Calculated properties

r2SCAN+rVV10 gives the reaction O-H* + acetone → O-(acetone·H)* on a-SiO₂ with a surface OH coverage of 4.1 per nm² (supercell area of 1.45 nm²) (remark: not checked against measurements; one patch of a glass that a learned potential made; the slab has a lower form) a reaction energy before product desorption, relative to the separated reactants, with the surface annealed of -0.64 eV.
rev-vdW-DF2 predicts that the reaction Me-amd* → CH3CNCH3* + CH3N* on Al-terminated θ-CuAl2(001) (Me-amd: N,N'-dimethylacetamidinate) (remark: not checked against measurements) has a reaction energy relative to isolated adsorbed species, without coadsorbate interactions of -0.58 eV.
RPBE//rev-vdW-DF2 predicts that the surface reaction Ta(NH)I₂(a) → TaNI₂(a) + H(a) on the N termination of ε-TaN(101̄1) (remark: this method puts whole depositions too far uphill) has a reaction energy relative to isolated adsorbed species, without coadsorbate interactions of -0.59 eV.
RPBE//r2SCAN+rVV10 predicts that the reaction H* + H* → H2(g) (recombinative desorption) with one atom from each of two neighbouring top atoms that aren't dimerised (GeH-H and GeH-H) on H-covered Si(001)-2×1, with its top three layers of Ge (surface supercell of 2.36 nm²) (remark: not checked against measurements) has a reaction energy to the separated products of -0.36 eV, a reaction energy with products still adsorbed of -0.34 eV and a desorption energy E_des (gaseous product) of -0.02 eV.